Calculated properties

Formula & Space group & Theory & Remark & Result \\
\hline
CoAl2O4 (cobalt aluminate) & Fd-3m, cubic & the RPA on the spins' coupling (on r2SCAN+U's orbitals) & - & E_AFM − EFM (RPA) -8 meV per magnetic atom \\
orthorhombic LaFeO3 & Pnma & the RPA on the spins' coupling (on r2SCAN+U's orbitals) & - & E_AFM − EFM (RPA) -203 meV per magnetic atom; J_RPA for the M–X–M superexchange path -33.9 meV \\
ZnCoSi2O6 & C2/c & the RPA on the spins' coupling (on r2SCAN+U's orbitals) & too small to rank the orders & E_AFM − EFM (RPA) -1 meV per magnetic atom \\
YMoO3 & Pnma, orthorhombic & the RPA on the spins' coupling (on r2SCAN+U's orbitals) & - & E_AFM − EFM (RPA) -95 meV per magnetic atom; J_RPA for the M–X–M superexchange path -15.8 meV \\
CoHPO3·H2O & Pca21, orthorhombic & the RPA on the spins' coupling (on r2SCAN+U's orbitals) & too small to rank the orders & E_AFM − EFM (RPA) 0.0 meV per magnetic atom \\
Li2CrO3 & C2/c, monoclinic & the RPA on the spins' coupling (on r2SCAN+U's orbitals) & too small to rank the orders & E_AFM − EFM (RPA) -2 meV per magnetic atom \\
FeSiO3 & C2/c & the RPA on the spins' coupling (on r2SCAN+U's orbitals) & too small to rank the orders & E_AFM − EFM (RPA) -1 meV per magnetic atom \\
spinel MnRh2O4 & - & the RPA on the spins' coupling (on r2SCAN+U's orbitals) & - & E_AFM − EFM (RPA) -7 meV per magnetic atom \\
Sr2VO(PO4)2 & Cc, monoclinic & the RPA on the spins' coupling (on r2SCAN+U's orbitals) & too small to rank the orders & E_AFM − EFM (RPA) 0.0 meV per magnetic atom \\
Mn2FeSbO6 & R3 & the RPA on the spins' coupling (on r2SCAN+U's orbitals) & - & E_AFM − EFM (RPA) -88 meV per magnetic atom \\
Ga2VSe4 & P-3m1, trigonal & the RPA on the spins' coupling (on r2SCAN+U's orbitals) & - & E_AFM − EFM (RPA) -27 meV per magnetic atom \\
CuC2H3PO3·H2O & P21/c, monoclinic & the RPA on the spins' coupling (on r2SCAN+U's orbitals) & too small to rank the orders & E_AFM − EFM (RPA) 0.0 meV per magnetic atom \\
PrCrO4 (praseodymium chromate(V)) & I41/amd, tetragonal & the RPA on the spins' coupling (on r2SCAN+U's orbitals) & - & E_AFM − EFM (RPA) -9 meV per magnetic atom \\
MgV2O5 & Cmcm & the RPA on the spins' coupling (on r2SCAN+U's orbitals) & - & E_AFM − EFM (RPA) -7 meV per magnetic atom \\
Sr2FeO3Br & P4/nmm, tetragonal & the RPA on the spins' coupling (on r2SCAN+U's orbitals) & - & E_AFM − EFM (RPA) -164 meV per magnetic atom; J_RPA for the M–X–M superexchange path -41.0 meV \\
pseudobrookite ferric titanate & - & the RPA on the spins' coupling (on r2SCAN+U's orbitals) & - & E_AFM − EFM (RPA) -113 meV per magnetic atom \\